DFT results

We ran rev-vdW-DF2 on the SiH₂OH* fragmentation step giving SiH₂* + OH* on an Ru(101̄1) slab (remark: this method missed its lab check; the barrier may be far too high, as the path may not begin at the reactant's lowest pose; no saddle, as the path falls straight to the products) and found that its peak energy of the proposed reaction pathway with respect to the adsorbed reactant is 0.94 eV.
We ran RPBE//rev-vdW-DF2 on the reaction Mo((CH3)3CN)* → Mo* + (CH3)3CN* on Mo(110) precovered with 10.7 O per nm² (1.12 nm² cell) (remark: the layer rearranges into a higher form than its reference, and a lower one may exist; the layer has a lower arrangement that the search missed; no saddle, and the path may rise further) and found that its peak energy of the proposed reaction pathway with respect to the adsorbed reactant is 0.52 eV.
When splitting of chemisorbed SiHBr₃ into adsorbed SiBr₃ and a hydrogen adatom on Si-terminated C54-type TiSi₂(111) is calculated with r²SCAN+rVV10//rev-vdW-DF2 (remark: the same calculation in rev-vdW-DF2 missed its lab check; no saddle, as the path falls straight to the products; the top lies below the separated reactants or products), the peak energy of the proposed reaction pathway with respect to the adsorbed reactant is -0.03 eV and the energy of the highest point on the proposed path relative to the gas-phase reactant is -0.50 eV.
When the reaction Al(C2H5)F2* → AlF2* + C2H5* on Al-terminated γ-TiAl(110) is calculated with r²SCAN+rVV10//rev-vdW-DF2 (remark: the same calculation in rev-vdW-DF2 missed its lab check; no saddle was found on the path; the slab's lower magnetic state isn't used; the top lies below the separated reactants or products), the peak energy of the proposed reaction pathway with respect to the adsorbed reactant is 0.61 eV and the energy of the highest point on the proposed path relative to the gas-phase reactant is -1.65 eV.
When the dissociation of MoCl₃* into MoCl₂* and Cl* on Si-terminated hexagonal MoSi₂(101̄1) is calculated with RPBE//rev-vdW-DF2 (remark: the surface itself rearranges; no saddle, as the path falls straight to the products), the peak energy of the proposed reaction pathway with respect to the adsorbed reactant is 0.01 eV.
When the reaction Ni(tmeda)Cl* → Ni(tmeda)* + Cl* on Al/Ni-terminated NiAl(110) (tmeda: tetramethylethylenediamine) is calculated with optB88-vdW//rev-vdW-DF2 (remark: the same calculation in rev-vdW-DF2 missed its lab check; no saddle, as the path falls straight to the products), the peak energy of the proposed reaction pathway with respect to the adsorbed reactant is 0.17 eV.
When the reaction Ni(tmeda)Cl* → Ni(tmeda)* + Cl* on Ni/Si-terminated NiSi(111) (tmeda: tetramethylethylenediamine) is calculated with r²SCAN+rVV10//rev-vdW-DF2 (remark: the same calculation in rev-vdW-DF2 missed its lab check; no saddle, as the path falls straight to the products), the peak energy of the proposed reaction pathway with respect to the adsorbed reactant is 0.04 eV.
We ran rev-vdW-DF2 on bond scission in SiBr₂I* yielding SiBr₂* + I* on Si-terminated TiSi(210) (axes chosen so that b < c < a) (remark: this method missed its lab check; no saddle, as the path falls straight to the products; the top lies below the separated reactants or products) and found that its peak energy of the proposed reaction pathway with respect to the adsorbed reactant is -0.07 eV.
We ran rev-vdW-DF2 on the reaction RhH(PF3)4* → RhH(PF3)3* + PF3* on Rh(111) (remark: this method missed its lab check; an adsorbed state has a lower form, perhaps behind a barrier; no saddle was found on the path) and found that its peak energy of the proposed reaction pathway with respect to the adsorbed reactant is 0.00 eV.
When the reaction W((CH3)3CN)* → W* + (CH3)3CN* on Si-terminated tetragonal WSi2(112) is calculated with rev-vdW-DF2 (remark: this method missed its lab check; no saddle was found on the path), the peak energy of the proposed reaction pathway with respect to the adsorbed reactant is 1.36 eV.
We ran r²SCAN+rVV10//rev-vdW-DF2 on the reaction Ti(cyclo[CCHCHCHCH])(N(CH3)2)3* → Ti(N(CH3)2)3* + cyclo[CCHCHCHCH]* on N/Ti-terminated TiN(100) (remark: the same calculation in rev-vdW-DF2 missed its lab check; no saddle, and the path may rise further; the top lies below the separated reactants or products) and found that its peak energy of the proposed reaction pathway with respect to the adsorbed reactant is 0.81 eV.
When the reaction SiH2N(C(CH3)(NCH3))(CH3)* → Me-amd* + SiH2* on Ni-terminated δ-Ni2Si(100) (axes b < a < c) (Me-amd: N,N'-dimethylacetamidinate) is calculated with RPBE//rev-vdW-DF2 (remark: no saddle was found on the path), the peak energy of the proposed reaction pathway with respect to the adsorbed reactant is 0.23 eV.
When Al(CH₃CH(CH₂)CH₃)(CH₃)* → Al(CH₃CH(CH₂)CH₃)* + CH₃* on the Al-terminated Al₃Ta(110) surface is calculated with optB88-vdW//rev-vdW-DF2 (remark: the same calculation in rev-vdW-DF2 missed its lab check; no saddle, as the path falls straight to the products; the top lies below the separated reactants or products), the peak energy of the proposed reaction pathway with respect to the adsorbed reactant is 0.13 eV.
We ran rev-vdW-DF2 on WOBr₃* → WBr₃* + O* on W(110) (remark: this method missed its lab check; a bond is so stretched that an adsorbate may be little more than its pieces; the barrier may be far too high, as the path may not begin at the reactant's lowest pose; no saddle, as the path falls straight to the products; a reactant or product has no intact minimum; further bonds break past the saddle) and found that its peak energy of the proposed reaction pathway with respect to the adsorbed reactant is 0.44 eV.
When the reaction Zn(Me-amd)* → Zn* + Me-amd* on Ir(111) (Me-amd: N,N'-dimethylacetamidinate) is calculated with RPBE//rev-vdW-DF2 (remark: no saddle was found on the path), the peak energy of the proposed reaction pathway with respect to the adsorbed reactant is 0.00 eV.
We ran rev-vdW-DF2 on the elementary step SiH₂OC(CH₃)(CHC(CH₃)(O))* → SiHOC(CH₃)(CHC(CH₃)(O))* + H* over the Si-terminated CoSi₂(111) slab (remark: this method missed its lab check; no saddle, as the path falls straight to the products) and found that its peak energy of the proposed reaction pathway with respect to the adsorbed reactant is 0.06 eV.
We ran optB88-vdW//rev-vdW-DF2 on the SiClF₂* → SiF₂* + Cl* step on the Si-terminated RhSi(011) slab (MnP prototype, axes b < a < c) (remark: the same calculation in rev-vdW-DF2 missed its lab check; no saddle was found on the path) and found that its peak energy of the proposed reaction pathway with respect to the adsorbed reactant is 0.00 eV.
We ran optB88-vdW//rev-vdW-DF2 on the bond-breaking step that turns adsorbed AlH(CH₃)₂Cl into adsorbed AlH(CH₃)₂ plus chlorine adatom on Al/Sc-terminated Al₃Sc(111) (remark: the same calculation in rev-vdW-DF2 missed its lab check; no saddle, as the path falls straight to the products) and found that its peak energy of the proposed reaction pathway with respect to the adsorbed reactant is 0.19 eV.
When the fragmentation of surface-bound SiIN(C(CH₃)(NCH(CH₃)₂))(CH(CH₃)₂) into the adsorbates N,N'-diisopropylacetamidinate and SiI on the cobalt/silicon-terminated (100) face of CoSi (iPr-amd: N,N'-diisopropylacetamidinate) is calculated with RPBE//rev-vdW-DF2 (remark: no saddle, as the path falls straight to the products), the peak energy of the proposed reaction pathway with respect to the adsorbed reactant is 0.29 eV.
When the decomposition of adsorbed Ir(CH₃C(CH₂)CH₃)(CO)₃ to adsorbed Ir(CO)₃ and CH₃C(CH₂)CH₃ species on the Al/Ir-terminated (110) surface of IrAl is calculated with r²SCAN+rVV10//rev-vdW-DF2 (remark: the same calculation in rev-vdW-DF2 missed its lab check; no saddle, and the path may rise further), the peak energy of the proposed reaction pathway with respect to the adsorbed reactant is 0.18 eV.
When the reaction AlH3(N(CH3)3)* → AlH3* + N(CH3)3* on Al-terminated θ-CuAl2(001) precovered with 1.1 dmap per nm² (1.83 nm² cell, dmap: 1-dimethylamino-2-propoxide) is calculated with optB88-vdW//rev-vdW-DF2 (remark: the same calculation in rev-vdW-DF2 missed its lab check on clean surfaces' barriers; the surface itself rearranges; no saddle was found on the path), the peak energy of the proposed reaction pathway with respect to the adsorbed reactant is 0.58 eV and the energy of the highest point on the proposed path relative to the gas-phase reactant is -1.05 eV.
We ran RPBE//rev-vdW-DF2 on scission of surface-bound RhH(PF₃)₂ into surface-bound RhH(PF₃) and PF₃ on the Al/Rh termination of RhAl(110) (remark: no saddle, as the path falls straight to the products) and found that its peak energy of the proposed reaction pathway with respect to the adsorbed reactant is 0.67 eV.
When the reaction Al(iPr-amd)(CH3)* → Al(iPr-amd)* + CH3* on Al/Co-terminated CoAl(110) (iPr-amd: N,N'-diisopropylacetamidinate) is calculated with rev-vdW-DF2 (remark: this method missed its lab check; no saddle, as the path falls straight to the products), the peak energy of the proposed reaction pathway with respect to the adsorbed reactant is 0.12 eV.
When AlH₃(N(CH₃)₃)* → AlH₃* + N(CH₃)₃* on the Ni(111) surface is calculated with r²SCAN+rVV10//rev-vdW-DF2 (remark: the same calculation in rev-vdW-DF2 missed its lab check; it probably has a faster way to split; no saddle, and the path may rise further), the peak energy of the proposed reaction pathway with respect to the adsorbed reactant is 1.75 eV and the energy of the highest point on the proposed path relative to the gas-phase reactant is -1.51 eV.